First-principles data

Al₈Ni₂Nb (space group Immm, orthorhombic), under biaxial strain of +1.5% in the (100) plane by r2SCAN -> lattice parameter a 3.800 Å, cell length b 7.278 Å, c-axis length 11.95 Å, density 4.282 g/cm³, avg. NN distance r_NN 2.583 Å, shortest Ni nearest-neighbour distance 2.524 Å
Ni₃PdZr₃P₄ (space group Pm, monoclinic) by PBEsol -> E_form -1.1 eV/atom
Ni₂TaHg (space group P4/mmm, tetragonal) by HSE06 -> mean atomic volume 15 Å³ per atom
FeCeSi (space group P4/nmm, tetragonal), ε_biax = +2.25% in the (001) plane, all other strains zero by PBEsol -> avg. NN distance r_NN 2.528 Å, shortest Fe nearest-neighbour distance 2.355 Å, first-shell Fe bond distance (max.) 2.355 Å
silver(I) dicyanamide (space group Pnma, orthorhombic) by HSE06 -> calculated band gap 4.8 eV
NbLa₄Se₂S (space group Fmmm, orthorhombic), constrained to the La₄SbSe₂S lattice by PBEsol -> average DOS within approximately ±0.4 eV of the Fermi level 1.020 states/eV per atom
Nb2V3Mo (space group R-3m) by SevenNet-0 (machine-learned potential) -> lowest q = 0 optical phonon frequency ν_opt (minus sign if imaginary) 53.18 cm-1
HgNaSe (space group C2/m, monoclinic) by PBEsol -> calculated lowest direct band-gap energy E_dir 1.191 eV
In₅Au₃Ni₃Pd (space group P3m1, trigonal) by HSE06 -> average DOS within approximately ±0.4 eV of the Fermi level 0.364 states/eV per atom
RbIn2TiCl6 (space group R3), +1.5% biaxial strain in the (0001) plane by r2SCAN -> net magnetization 0.1 μB/atom
CuLaO₃ (space group Ama2, orthorhombic) by SevenNet-l3i5 (machine-learned potential) -> bulk modulus B_0 112 GPa
Ta6VRu (space group I4/mmm) by r2SCAN -> lattice parameter a 4.548 Å, c-axis length 13.03 Å, density 15.25 g/cm³, avg. NN distance r_NN 2.767 Å
Zr₃Te₂Se (space group R32, rhombohedral) by PBEsol -> c44 115.0 GPa, Poisson's ratio (Voigt–Reuss–Hill average) 0.251, polycrystalline longitudinal sound velocity 5.128 km/s, polycrystalline transverse sound velocity 2.957 km/s, θ_D^el 348.3 K
ScTiRu6B (space group P42/mmc) by PBEsol -> average DOS within approximately ±0.4 eV of the Fermi level 1.145 states/eV per atom, relative energy vs. F-43m ordering -12.86 meV per atom
Ga₂In₃P₂Sb₃ (space group C2, monoclinic) by r2SCAN -> electron effective mass m* 0.04 m_e
carbon ditelluride (space group P4₂/mnm, tetragonal), at a pressure of 8 GPa by r2SCAN+D3(BJ) -> lattice parameter a 6.416 Å, c-axis length 3.335 Å, density 6.464 g/cm³, avg. NN distance r_NN 1.923 Å, shortest C nearest-neighbour distance 1.923 Å, first-shell C bond distance (max.) 1.923 Å
Cu2MnSiSe4 (space group Pmn21) by r2SCAN -> maximum atom-resolved spin moment 4.316 μB
RuIn₂ (space group P4/mmm, tetragonal) by WC (remark: doubtful: it includes the strain energy of another functional's geometry) -> E_form 0.0 eV/atom
Sn₃S₅Te (space group P31m, trigonal) by rev-vdW-DF2 -> c33 25.33 GPa, c44 9.43 GPa, Poisson's ratio (Voigt–Reuss–Hill average) 0.253
C18H16N4O2 (space group P-1), at 4 GPa by HSE06+D3(BJ) (remark: doubtful) -> hole effective mass m_h* harmonically averaged over directions 2.932 m_e
Hg₂Mg₃Se₂Te₃ (space group Imm2, orthorhombic) by vdW-DF-C09 -> hole effective mass m_h* harmonically averaged over directions 0.343 m_e
BiPd₆La (space group P4/mmm, tetragonal) by r2SCAN -> mean atomic volume 18 Å³ per atom
ReMoS₄ (space group P-6m2, hexagonal) by mBEEF -> degree of spin polarisation around E_F 28.84 %, maximum atom-resolved spin moment 0.542 μB
PtRuBaO₆ (space group P-31m, trigonal) by TM -> average DOS within approximately ±0.4 eV of the Fermi level 0.619 states/eV per atom
Pb4CdTe5 (space group C2/m) by MACE-MPA-0 (machine-learned potential) -> mean atomic volume 34 Å³ per atom
In₂NP (space group Cm, monoclinic) by PET-OMat-S (machine-learned potential) -> E_form 0.0 eV/atom
TiPt₄CoRu₂ (space group P4/mmm, tetragonal) by PBEsol (remark: not the ground state) -> polycrystalline transverse sound velocity 3.054 km/s, θ_D^el 420.0 K
SnInCu (space group F-43m, cubic) by PET-MAD-S 1.6 (machine-learned potential) -> E_form 0.0 eV/atom
CoPtFeMn (space group Imm2, orthorhombic), uniaxially strained by -2.4% along [100] by r2SCAN -> average DOS within approximately ±0.4 eV of the Fermi level 0.927 states/eV per atom, maximum atom-resolved spin moment 3.368 μB
Ir₆Y₂B (space group Fm-3m, cubic), under biaxial strain of -2% in the (001) plane by PBEsol -> average DOS within approximately ±0.2 eV of the Fermi level 0.446 states/eV per atom, strain energy per atom 16.80 meV per atom, mean in-plane normal stress in the tension-positive convention -9.354 GPa
PuI3, sheet by PBEsol+U -> E_vac − E_CBM 4.1 eV
Pd₂TeSe₃ (space group Pc, monoclinic), under biaxial strain of +0.75% in the (010) plane by rev-vdW-DF2 -> lattice parameter a 6.400 Å, cell length b 6.251 Å, c-axis length 6.414 Å, density 7.473 g/cm³, avg. NN distance r_NN 2.566 Å, shortest Te nearest-neighbour distance 2.653 Å